Crystal; Symmetry; Case; Functional; Remark; Result
reaction of HF with the scandium silicate model compound Sc(OH)2(H2O)-OSi(OH)3 to break the Sc–O bond under aqueous conditions; -; pathway with the entering group first bound to the metal, at 1 M etchant with 3 more explicit waters; ωB97M-V/SMD//B3LYP-D4; "this method missed its lab check; the metal has fewer neighbors than in many solids, so may react far more easily than its film; the metal may hold too few waters; ωB97M-V's barriers on metals are below measured ones; forms with a further bridge, which can be much lower, were left out"; "gas-phase electronic part of the Gibbs energy barrier at 25 °C 41.8 kJ/mol; continuum solvation part of the Gibbs energy barrier at 25 °C 12.2 kJ/mol; zero-point part of the Gibbs energy barrier at 25 °C -3.6 kJ/mol; thermal enthalpy part of the Gibbs energy barrier at 25 °C -3.4 kJ/mol; entropic (-TΔS) part of the Gibbs energy barrier at 25 °C 7.5 kJ/mol"
MgF2(110) facet; -; reaction Mg(NMe3)* + 2 F* → Mg vacancy + MgF2(NMe3)(g) at a top Mg atom (originally bonded to 5 F), lateral cell area of 1.58 nm²; ωB97M-V//r²SCAN+rVV10; not checked against measurements; desorption energy of the etch product 6.05 eV
monoclinic zirconia; P21/c; C in an interstitial position (C_i), N↑ − N↓ equivalent to 1 μB at q = +3 and 0 μB at q = +2, higher-lying local minimum at q = +3; r²SCAN; "one charge is never the lowest (negative U); such energies were too low in their lab check"; vertical emission energy if radiative (electron capture at charge +3) 2.36 eV
a-In-Zn-O (cation ratio In:Zn = 1:5); -; "O atom (of a hydroxyl; neighbours Zn at 2.03 Å (which has 4 O), In at 2.24 Å (6 O), In at 2.26 Å (5 O); H at 1.011 Å; 1.01 Å from the defect) at interstitial H (charge +1; as a hydroxyl; nearest metals Zn at 2.3 Å, Zn at 2.4 Å, In at 2.5 Å, In at 2.7 Å and Zn at 2.9 Å), 1 eV broadening, energies calibrated against the measured ZnO peak"; r²SCAN with a full core hole; "such values missed their lab check; a learned potential made the glass"; "onset of the O K-edge absorption (where the cross-section reaches 0.25 Mb) 533.00 eV; centroid of the O K-edge absorption (over 528 to 548 eV) 539.52 eV; peak energy of the O K-edge absorption (1st of 2 peaks) 534.7 eV; peak energy of the O K-edge absorption (2nd of 2 peaks) 539.6 eV"